DFT results

formula & space group & case & functional & remark & result & lab value \\
\hline
Sc$_{2}$O$_{3}$ & P6$_{3}$/mmc & - & BLYP & - & ΔE$_{f}$ -3.79 eV per atom & Sc2O3 (Ia-3): formation enthalpy = -1910.6 kJ/mol \\
Ni$_{6}$SnSb & P$\bar{6}$m2 & - & HSE06 & - & volume 12.5 A^3/atom & - \\
CaYTiPt$_{2}$ & I$\bar{4}$m2 & in the unit cell of CaScTiPt$_{2}$ & HSE06 & - & density of states within about 0.2 eV of the Fermi energy 0.653 states/eV per atom & - \\
ZrTi$_{2}$PtO & I4/mcm & - & PBEsol & - & density of states within about 0.2 eV of the Fermi energy 0.788 states/eV per atom; shear modulus (VRH average) 66.07 GPa; Hill-averaged Young's modulus 178.3 GPa; elastic stiffness c11 300.1 GPa; elastic stiffness c12 165.3 GPa; elastic stiffness c13 137.5 GPa & - \\
In$_{2}$B$_{2}$AsSb$_{3}$ & P$\bar{4}$m2 & - & MS1 & - & ΔE$_{f}$ 0.28 eV per atom & - \\
Ba$_{6}$Sr$_{2}$MgCa$_{3}$ & Imm2 & +1.5% uniaxial deformation along [100] & r2SCAN+SOC & - & volume 53.0 A^3/atom & - \\
chalcopyrite MgSiAs2 & I-42d & -3% biaxial strain in the (001) plane & r2SCAN & without LO-TO splitting & highest optical phonon frequency at Γ 402 cm^-1 & - \\
RuGa$_{2}$ & Fddd & P = 1.5 GPa & r2SCAN & - & frequency of the lowest Γ-point optical mode (negative values denote imaginary frequencies) 80.85 cm^-1 & - \\